Compound & Functional & Atomic charge of Ni in the first reactant from Hirshfeld population analysis [e] & Bond distance d(N–O) (reactant 2, reacting bond) [Å] & N–O Mayer bond order in the second reactant (reacting bond) & q_Hirshfeld(N) at the reaction site in reactant 2 [e] \\
\hline
homogeneous gas reaction of NiCl2 with N2O yielding NiOCl2 and N2 by transfer of an oxygen atom & ωB97X-D3(BJ) & 0.41 & 1.18 & 1.74 & 0.22 \\